Simulation summary

formula, symmetry, case, theory, result
In3GaP3Sb, Pmm2, -, WC, formation energy -0.2 eV atom⁻¹
ordered Zr0.5Ti0.5Si, Pmc21, +2% [001] uniaxial strain, DFT-LDA, average DOS within approximately ±0.2 eV of the Fermi level 0.325 states/eV per atom